Calculated properties

- Pd3YP2 (#12): DFT (r2SCAN) calculated VBM–CBM gap 0.00 eV
- RuAuF6 (#148): DFT (r2SCAN) Au-site μ_spin magnitude (incl. SOC) 0.24 μB, Ru-site μ_spin magnitude (incl. SOC) 1.47 μB, total spin magnetic moment with spin-orbit coupling 2.95 μB per formula unit